{"formula": "Sn5Si8C", "sg": "R3m", "xc": "r2SCAN", "formation enthalpy [eV/atom]": 0.41}
{"formula": "Nb2CSb MAX phase", "sg": "P63/mmc", "xc": "r2SCAN", "formation enthalpy [eV/atom]": -0.51}
{"formula": "yttrium nickel aluminum germanide (Y₃NiAl₃Ge₂)", "sg": "P6̄2m, #189", "xc": "MACE-MPA-0 (machine-learned potential)", "formation enthalpy [eV/atom]": -0.76}
{"formula": "C₂₄H₁₆N₂", "sg": "P2₁/c, #14", "xc": "rVV10", "remark": "doubtful: the cell isn't fully relaxed", "formation enthalpy [eV/atom]": -0.07}